With DFT-PBEsol, we obtain for boron incorporated on the carbon sublattice (BC) in rhombohedral C₂ScTa [R3̄m] (1/14 substitution) a ΔE_sub of 1.14 eV.
With PET-MAD-S 1.6 (machine-learned potential), we obtain for magnesium incorporated on the gallium sublattice (MgGa) in orthorhombic ordered In₀.₆₂₅Ga₀.₂₅Al₀.₁₂₅Sb [Amm2] (1/4 substitution) a ΔE_sub of -0.15 eV.
With r2SCAN+D3(BJ)+SOC, we obtain for arsenic incorporated on the phosphorus sublattice (AsP) (next to 3 Ta and 3 W) in trigonal MoP₃TaW [P3m1] (1/12 substitution) (remark: doubtful: it includes the strain energy of another functional's geometry) a ΔE_sub of 0.99 eV.
With DFT-PBE, we obtain for tantalum incorporated on the molybdenum sublattice (TaMo) (site 4 of 4) in trigonal ordered MoS₁.₂₅Te₀.₇₅ [P3m1] (1/16 substitution) (remark: doubtful: it includes the strain energy of another functional's geometry) a ΔE_sub of 0.03 eV.
Calculations on lead incorporated on the gallium sublattice (PbGa) in tetragonal ordered Ga₀.₅Al₀.₅Sb [P4̄m2] (1/8 substitution) with MACE-MPA-0+D3(BJ) (machine-learned potential) yield a ΔE_sub of 0.91 eV.
With PET-OMat-S (machine-learned potential), we obtain for indium incorporated on the cadmium sublattice (InCd) in tetragonal ordered CdTe₀.₅Se₀.₅ [P4̄m2] (1/16 substitution) a ΔE_sub of 0.38 eV.
Calculations on arsenic incorporated on the selenium sublattice (AsSe) in orthorhombic ordered W₀.₂₅Mo₀.₇₅Se₀.₅Te₁.₅ [Imm2] (1/4 substitution) with WC (remark: doubtful: it includes the strain energy of another functional's geometry) yield a ΔE_sub of 1.27 eV.
Calculations on scandium incorporated on the titanium sublattice (ScTi) in a sheet of S₈SnTi₃ (1/9 substitution) with DFT-r2SCAN (remark: doubtful) yield a ΔE_sub of -0.35 eV.
With DFT-PBEsol, we obtain for silver incorporated on the zinc sublattice (AgZn) (site 2 of 2) in rhombohedral ordered Cd₀.₄Hg₀.₂Zn₀.₄S [R3m] (1/8 substitution) a ΔE_sub of 2.08 eV.
With WC, we obtain for tantalum incorporated on the vanadium sublattice (Ta_V) in rutile O₂V [P4₂/mnm] (biaxial ε∥ = +1.6% on (001), doping level 1/8) (remark: doubtful: it includes the strain energy of another functional's geometry) a ΔE_sub of -1.67 eV.
Calculations on aluminum incorporated on the tin sublattice (AlSn) (site 1 of 2) in monoclinic GeN₄SiSn [Pm] (1/4 substitution) with DFT-PBE (remark: doubtful) yield a ΔE_sub of -2.79 eV.
Calculations on Ge substituting for N (site 3 of 4) in Sc5InN6 [Cmmm] (1 in 12) with MACE-MPA-0 (machine-learned potential) yield a ΔE_sub of 5.59 eV.
Calculations on Sc substituting for W in WMoS4 [P-6m2] (1 in 4) with r2SCAN+D3(BJ) yield a ΔE_sub of 0.13 eV.
With DFT (LDA), we obtain for Sb substituting for Te (next to 1 Hg and 3 Zn) in HgZnTe2 [P3m1] (1 in 18) a ΔE_sub of 0.96 eV.
Calculations on sulfur incorporated on the nitrogen sublattice (SN) in monoclinic MoNTi [C2/c] (1/10 substitution) with DFT-PBE (remark: doubtful: it includes the strain energy of another functional's geometry) yield a ΔE_sub of 2.10 eV.
Calculations on copper incorporated on the iridium sublattice (CuIr) in rhombohedral Co₃IrSi₄ [R3] (1/4 substitution) with AM05 (remark: doubtful: it includes the strain energy of another functional's geometry) yield a ΔE_sub of 1.44 eV.
Calculations on arsenic incorporated on the sulfur sublattice (AsS) in 2H-MoS₂ (biaxial ε∥ = +0.75% on (0001), doping level 1/16) with optB88-vdW (remark: doubtful: it includes the strain energy of another functional's geometry) yield a ΔE_sub of 2.29 eV.
Calculations on indium incorporated on the silicon sublattice (InSi) (site 1 of 8) in monoclinic C₇GeSi₈ [Pm] (1/16 substitution) with DFT-r2SCAN yield a ΔE_sub of 0.82 eV.
Calculations on nitrogen incorporated on the oxygen sublattice (NO) (next to 2 Ir and 1 Ru) in orthorhombic IrO₄Ru [Cmmm] (-1.5% biaxial strain in the (100) plane ({110} in the parent tetragonal cell), 1/16 doping) with DFT-PBEsol yield a ΔE_sub of 1.92 eV.
With DFT-r2SCAN, we obtain for selenium incorporated on the nitrogen sublattice (SeN) in 3C-AlN (1/27 substitution) (remark: doubtful: it includes the strain energy of another functional's geometry) a ΔE_sub of 5.63 eV.
Calculations on C substituting for N (site 3 of 8) in SnGeSi4N8 [Pm] (1 in 16) with SCAN (remark: doubtful: it includes the strain energy of another functional's geometry) yield a ΔE_sub of 3.39 eV.
Calculations on a potassium dopant on a rubidium site in cubic CsF6NiRb [F-43m, cubic] (site fraction 1/4) with DFT-PBE (remark: doubtful: it includes the strain energy of another functional's geometry) yield a ΔE_sub of 0.13 eV.
With PBE+D3(BJ), we obtain for zinc incorporated on the gallium sublattice (ZnGa) (site 3 of 3) in trigonal ordered In₀.₂₅Ga₀.₇₅Se [P3m1] (1/12 substitution) a ΔE_sub of 0.57 eV.
With PET-OMat-S (machine-learned potential), we obtain for mercury incorporated on the indium sublattice (HgIn) (4-fold site) in trigonal In₂Te₆Zn₃ [P3m1] (1/6 substitution) (remark: doubtful: it includes the strain energy of another functional's geometry) a ΔE_sub of 0.39 eV.